{"formula": "ZnAlBO4", "sg": "I-4", "case": "+0.8% biaxial strain in the (001) plane", "xc": "PET-OMAD-S (machine-learned potential)", "volume [Å³/atom]": 10.2}